## sapphire (Al2O3), C–C complex (C_Al–C_Al), charge -2, Ci symmetry, local vibrational mode: the 4th highest of 5, shared by the defect's C and C
r²SCAN results
polar angle θ of the displacement relative to c (one C of the two in the defect): 65 °